Computed values

With HISS, we obtain for hydrogen interstitial (H_i) in a-In-Sn-Zn-O with In:Sn:Zn = 4:1:1 (150-atom sample no. 4) (remark: a learned potential made the glass; the activation energy is too high, to judge by measurements on In-Ga-Zn oxides) a percolation threshold energy for long-range hopping above the most stable site, charge state +1 of 1.19 eV.

Calculations on interstitial H in amorphous In2O3 (in cells of 150 atoms) (150-atom sample no. 2) with HSE06 hybrid DFT (remark: a learned potential made the glass; the activation energy is too high, to judge by measurements on In-Ga-Zn oxides) yield a percolation threshold energy for long-range hopping above the most stable site, charge state +1 of 1.43 eV.

With HISS, we obtain for H interstitial in an amorphous In-W mixed oxide (In:W = 14:1 by moles of metal) (156-atom sample no. 4) (remark: a learned potential made the glass; the activation energy is too high, to judge by measurements on In-Ga-Zn oxides) a percolation threshold energy for long-range hopping above the most stable site, charge state +1 of 1.19 eV.

Calculations on O vacancy in amorphous In–Ga–Zn–O with a cation ratio In:Ga:Zn of 2:1:1 (171-atom sample no. 2) with DD-PBE0 (remark: a learned potential made the glass; not checked against measurements; corrected for the glass's own relaxation) yield a percolation threshold energy for long-range hopping above the most stable site, charge state +2 of 1.30 eV.